Calculated properties

Crystal, Symmetry, Case, Method, Remark, Result
SnSi6Ge5, P1, -, DFT-r2SCAN, doubtful: it includes the strain energy of another functional's geometry, enthalpy of mixing ΔH_mix from the P21 end members SiGe and SnSi 10.72 meV atom⁻¹
Y3Pd3Si2Ge, P-62m, -, DFT-r2SCAN, -, calculated energy band gap 0.00 eV
Hg4Ag2Pd3, Fmm2, -, DFT-r2SCAN, -, mean atomic volume 18.3 Å3/atom
V2FePt3, -, "(010)-cut slab, about 11 Å thick ({110} on the underlying tetragonal axes), with Ni for the outermost Pt", DFT-PBEsol, doubtful, mean distance to the closest neighbouring atom 2.516 Å; thickness d from the bottommost to the topmost atom 9.068 Å; nearest-neighbor distance between a substituted site and the rest of the film 2.432 Å
La8P8Se7S, Pm, -, DFT-PBEsol, -, directional harmonic mean hole mass ⟨1/mh*⟩⁻¹ 4.869 m0; enthalpy of mixing ΔH_mix from the Pnma end members LaPS and LaPSe 6.324 meV atom⁻¹
Ca2ScPt7P3, I-4m2, "neutral Sc-on-Pt antisite (site 2 of 4), 26-atom cell", rev-vdW-DF2, -, electronic DOS in a window of about ±0.4 eV centered on the Fermi energy 0.355 states/eV per atom
MgScPt, Pnma, "(001) surface, 12.4 Å film", DFT-r2SCAN, -, surface energy σ 1.32 J m-2
Zr4NbCN4, Cm, "neutral C_i, 30-atom cell, from the pure elements", DFT-r2SCAN, "doubtful: the cells may differ in a second way, such as a distortion that only some of them made, so their differences needn't come from the stated change", energy of formation 4.06 eV
Zn3CdSSe2Te, Pm, -, PET-OMAD-S (machine-learned potential), -, modulus of rigidity (Hill average) 22.61 GPa; E_Hill 59.91 GPa; frequency of the highest optical mode at Γ in the computed cell 272.0 cm-1; enthalpy of mixing ΔH_mix from the Amm2 end members Cd4SSe2Te and Zn4SSe2Te 16.52 meV atom⁻¹; ν_VRH 0.325; longitudinal sound velocity vl (polycrystalline) 4.037 km s⁻¹
orthorhombic CaTiO3, Pnma, "Lu substituting for Ca, 1 in 8", DFT-PBEsol, -, ΔE_sub -0.70 eV
HfPt2S2Se4, C2/m, "atomically thin sheet, 1 layer", r²SCAN+D3(BJ), -, formation energy per atom -0.77 eV per atom
Pb2CdSTe2, P-3m1, "(11-20) face, 10.8 Å film", r²SCAN+SOC, doubtful: it includes the strain energy of another functional's geometry, surface energy σ 0.25 J m-2
AlB2-type ZrB2, -, "vanadium substituting for zirconium, 1 in 8", r²SCAN+SOC, -, ΔE_sub 1.78 eV
Sr2ZrSnO6, P21/c, "In substituting for Sn, 1 in 4", DFT-HSE06, -, calculated largest energy gap near the Fermi level 5.229 eV; calculated E_LUMO − E_HOMO 0.000 eV; net spin magnetization integrated over the cell 1 μ_B; largest atomic spin magnetic moment 0.149 μ_B
ZrPtSe2Te2, P3m1, "P_Se (next to 3 Zr), 1 in 8", r²SCAN+rVV10, -, electronic DOS in a window of about ±0.4 eV centered on the Fermi energy 0.181 states/eV per atom
Ca5CoO6, C2/m, "neutral Ca interstitial, 36-atom cell", HISS, doubtful, calculated largest energy gap near the Fermi level 3.702 eV